Computed values

* MgZn2P2, slab cut parallel to the (11-20) plane, about 8 Å thick (on the ordered crystal's own axes): HSE06 computed direct band gap 1.661 eV
* tetragonal barium thioaluminate (#125), (1 0 0)-oriented surface, 7.7 Å film: HISS+SOC computed direct band gap 4.966 eV; vs lab value: bulk BaAl2S4 (cubic, Pa-3): band gap 4.1 eV
* monoclinic Cd3HgS3Se (#8), (0 1 0)-oriented surface, 4.2 Å film: HSEsol computed direct band gap 2.932 eV
* orthorhombic SrPtH4 (#71), (0 0 1)-oriented surface, 3.5 Å film: HSE06 computed direct band gap 2.661 eV
* rhombohedral Tl2ZrBr6 (#148), freestanding sheet, 3 layers: HISS+SOC computed direct band gap 4.054 eV
* ZnPo (F-43m), (110) surface, 11.1 Å film: HISS computed direct band gap 1.643 eV
* InGaSe2 (Pmm2), sheet, 1 layer: HISS computed direct band gap 2.952 eV
* tetragonal Mg2CdZn2Se5 (#119), (1 0 0)-oriented surface, 6.2 Å film: PBEsol+D3 computed direct band gap 2.022 eV